orthorhombic Ge2Si3 (space group Imma), (010)-plane biaxial strain: +2% by MACE-MPA-0 (machine-learned potential) → volume per atom 22 Å³ per atom
monoclinic Zr2TiPtSe8 (space group P2/m), at 3 GPa by r²SCAN+D3(BJ) → volume per atom 22 Å³ per atom
Na4UO5 (space group I4/m), +2.25% uniaxial strain along [001] by r²SCAN → volume per atom 13 Å³ per atom
monoclinic AlIn2GaP3Sb (space group Pm), (001)-plane biaxial strain: +1.6% by r²SCAN → volume per atom 26 Å³ per atom
trigonal InCuGaF6 (space group P312) by r²SCAN → volume per atom 14 Å³ per atom
rhombohedral Al4As3Sb (space group R3m) by PBEsol → volume per atom 24 Å³ per atom
tetragonal K2Al3 (space group I4/mmm) by PET-OMat-S (machine-learned potential) → volume per atom 31 Å³ per atom
SnGe3Se3Te (space group Amm2), +1% biaxial strain in the (100) plane by LDA → volume per atom 24 Å³ per atom
Ba3SiS4O (space group R3m), at 1.5 GPa by PBEsol+SOC → volume per atom 26 Å³ per atom
tetragonal CrRhPd6 (space group P4/mmm) by r²SCAN (remark: doubtful) → volume per atom 15 Å³ per atom
Ga6NP5 (space group P3m1), -1% biaxial strain in the (0001) plane by SCAN+rVV10 → volume per atom 18 Å³ per atom
trigonal TlGeBiI6 (space group P312) by HSE06 → volume per atom 45 Å³ per atom
L12 Mn3Ge (space group Pm-3m), +1.6% biaxial strain in the (111) plane by PET-OMat-S (machine-learned potential) → volume per atom 12 Å³ per atom
orthorhombic Pb3Ni2O5 (space group Cmmm) by PET-OMat-S (machine-learned potential) → volume per atom 15 Å³ per atom
rhombohedral Ba6MoWO12 (space group R-3) by PET-MAD-S 1.6 (machine-learned potential) → volume per atom 18 Å³ per atom
monoclinic Zr8Co2N (space group C2/m), uniaxial strain ∥ [010]: -1.2% by PBEsol → volume per atom 18 Å³ per atom
monoclinic MgAgAlSe3 (space group Cc) by r²SCAN → volume per atom 25 Å³ per atom
orthorhombic AlBiS (space group Cmc2_1), (001)-plane biaxial strain: -3% by MACE-MPA-0 (machine-learned potential) → volume per atom 27 Å³ per atom
CoNiAl2 (space group Pmma) by PBEsol → volume per atom 12 Å³ per atom
cubic TiCoCu4 (space group F-43m) by MACE-MPA-0 (machine-learned potential) → volume per atom 13 Å³ per atom
trigonal Sr2BO3Br (space group P321) by LAK → volume per atom 23 Å³ per atom
monoclinic Zr2Pt2S7Se (space group Cm), at 4 GPa by r²SCAN → volume per atom 20 Å³ per atom
La6InSe8 (space group Fm-3m) by PBEsol → volume per atom 29 Å³ per atom
cubic Y2AuCd (space group Fm-3m) by SCAN+rVV10 → volume per atom 24 Å³ per atom
triclinic MgSb4O8 (space group P-1) by r²SCAN → volume per atom 14 Å³ per atom
orthorhombic Cu2HgSiS2Te2 (space group Fmm2) by PET-OMAD-S (machine-learned potential) → volume per atom 23 Å³ per atom
orthorhombic Ti6Nb3FeRu2 (space group Cmmm) by PET-OMat-S (machine-learned potential) → volume per atom 16 Å³ per atom
tetragonal Al2SSe2 (space group I4_1md), uniaxial strain ∥ [110]: -3.6% by HSE06 → volume per atom 27 Å³ per atom
tetragonal Cs2ScI5 (space group P4/mmm), uniaxial strain ∥ [001]: +0.75% by r²SCAN → volume per atom 51 Å³ per atom
tetragonal MnGe2 (space group I4/mcm) by PBEsol → volume per atom 14 Å³ per atom
orthorhombic Cd3Hg2Se4Te (space group Imm2) by r²SCAN → volume per atom 30 Å³ per atom
orthorhombic PtCuAl (space group Imma) by r²SCAN → volume per atom 13 Å³ per atom